monoclinic SbS2(001) slab (#12), outermost layer S, subsurface Sb, from the bulk band edges | hybrid DFT (HSE06) | ionization potential (IP) 5.4 eV
theta-aluminium oxide, interstitial oxygen (O_i), Δμ at the growth limit of lowest defect ΔH_f | r2SCAN with HSE06 band edges (remark: further charges may be stable) | defect formation energy at mid-gap 3.48 eV
monoclinic rubidium tetrabromoaurate(III) (RbAuBr4) (#14), fluorine substituting for bromine (F_Br), atomic position 4e: 0.11, 0.01, 0.38 | r2SCAN+rVV10 with HSE06 band edges | ZPL energy for electron capture by the +1 charge state 2.02 eV | lattice reorganization energy λ (e⁻ capture, initial q = +1) 0.54 eV | average vibrational quantum for electron capture by a centre of charge +1 13 meV | lower limit on the Huang–Rhys factor for electron capture by a center of charge +1 41.1 | classical NMP barrier (e⁻ capture, initial charge state +1) 1.04 eV | emission peak energy for radiative electron capture in charge state +1 1.49 eV
D019 WCo3, Ti at infinite dilution | DFT (r2SCAN) (remark: it replaces W) | enthalpy of dissolution per solute atom at saturation -0.08 eV | solute-induced volume change 0.4 Å³ per solute atom | magnetic moment of the solute atom 0.1 Bohr magnetons
Ba2Pd3AuSb4 (P-4m2), (112) surface, ending in PdSb over Ba2PdAuSb2 | r2SCAN+rVV10 | displacement of surface antimony atoms away from the middle of the slab 0.00 angstrom | displacement of surface palladium atoms away from the middle of the slab -0.48 angstrom
Cu0.633Ag0.367AlO2 (#166), chemically disordered alloy | hybrid DFT (HSE06) | computed E_g (with SOC) 3.11 eV
Ir2ZnB2 (I4/mmm), (101) surface, ending in Zn over B and, on the other side, ending in B over Ir | DFT (r2SCAN) | average surface energy of the two slab faces 2.13 J m⁻² | mean tensile surface stress averaged over in-plane directions 2.7 N/m
rhombohedral CdInPSe (#160), yttrium substituting for cadmium (Y_Cd), Δμ at the growth limit of lowest defect ΔH_f | r2SCAN+rVV10 with HSE06 band edges | defect formation energy at mid-gap 0.85 eV
rhombohedral CdGa4P4S (#160), sulfur monovacancy (V_S) | r2SCAN with HSE06 band edges (remark: further charges may be stable) | emission bandwidth at 300 K for hole capture by a center of charge -1 0.22 eV
beta-calcium pentafluoroaluminate(001) slab, outermost layer F, subsurface F and Al, from the bulk band edges | DFT (r2SCAN) | electron affinity (EA) 0.8 eV
indium(III) nitride (InN), tin substituting for indium (Sn_In) | r2SCAN with HSE06 band edges (remark: further charges may be stable; Its formation energy is below zero at every Fermi level, so either the crystal takes up this defect in bulk, or a competing phase that would limit it isn't listed) | E(+1/0) - E_VBM 0.67 eV | E_CBM - E(+1/0) 0.00 eV
tetragonal strontium dioxide (SrO2) (#139), (110) facet, outermost layer SrO2, subsurface SrO2, from the bulk band edges | DFT (r2SCAN) | ionization potential (IP) 3.7 eV
orthorhombic bismuth orthovanadate (BiVO4) (#60), tin substituting for bismuth (Sn_Bi) | hybrid DFT (HSE06) | E(+1/-1) - E_VBM 2.30 eV | E_CBM - E(+1/-1) 1.43 eV
InGaZnO4 (P2/m), vacancy of O next to a vacancy of Zn, an ordered alloy | hybrid DFT (HSE06) | pair binding energy (positive = bound) for E_F = E_v + E_g/2 1.97 eV | pair binding energy (positive = bound) for n-type limit, E_F = E_c 1.06 eV
cubic zinc dioxide (ZnO2) (#205), fluorine substituting for oxygen (F_O) | r2SCAN with HSE06 band edges (remark: further charges may be stable) | FWHM at 300 K of the luminescence from electron capture by a centre of charge 0 0.59 eV
tetragonal Sr3Te2S (#139), fluorine substituting for sulfur (F_S) | hybrid DFT (HSE06) (remark: further charges may be stable) | E(+1/0) - E_VBM 2.35 eV | E_CBM - E(+1/0) 0.15 eV
monoclinic BiSb3Te6 (#8) | r2SCAN+rVV10 | V/N 33 Å3/atom
tetragonal Sr10Bi4O3(103) slab (#139), outermost layer Sr, subsurface SrO | r2SCAN+rVV10 | WF 2.3 eV
Ba2Cu2ThS5 (C2/m), (001) surface, ending in Cu over BaS, from the bulk band edges | hybrid DFT (HSE06) | ionization potential (IP) 4.5 eV
cubic magnesium sulphide (MgS) (#216), lithium substituting for magnesium (Li_Mg) | r2SCAN with HSE06 band edges | FWHM at 300 K of the luminescence from electron capture by a centre of charge 0 0.53 eV
orthorhombic SrMgGe(101) slab (#62), outermost layer SrGe, subsurface Sr | DFT (r2SCAN) | WF 2.4 eV
triclinic arsenic(III) selenide (As2Se3) (#2), tin substituting for arsenic (Sn_As), 2i position, fractional coordinates 0.06, 0.13, 0.16 | hybrid DFT (HSE06) (remark: further charges may be stable) | E(0/-1) - E_VBM 0.54 eV | E_CBM - E(0/-1) 1.36 eV
Zr6O (P-31m), (0001) surface, ending in half a plane of O over 3 Zr | DFT (r2SCAN) | WF 4.0 eV
orthorhombic yttrium indate(001) slab, outermost layer O, subsurface 2 O and Y | DFT (r2SCAN) | energy of the lowest unoccupied surface state below the CBM 1.02 eV | average surface stress (f_xx + f_yy)/2 (positive in tension) 4.6 N/m